Simulation summary

PBEsol ΔSCF on r²SCAN+rVV10 geometries predicts that a surface Al atom (bonded to 3 O, and to C of the adsorbate; 0.3 Å above the adsorbate-free surface's top heavy atom) beside intact adsorbed thiophene on clean α-Al2O3(0001) slab (0.73 nm⁻² coverage) (remark: its lab check passed, but had no case like this) has an Al 2p3/2 CLS relative to the substrate component of -0.07 eV.
PBEsol ΔSCF on r²SCAN+rVV10 geometries predicts that a surface Al atom (bonded to 3 N, and to O of the adsorbate; 0.1 Å below the adsorbate-free surface's top heavy atom) beside intact adsorbed iPrOH on clean AlN(10-10) (1.08 nm⁻² coverage) (remark: its lab check passed, but had no case like this; at best metastable, as a reacted form is lower) has an Al 2p3/2 CLS relative to the substrate component of 0.56 eV.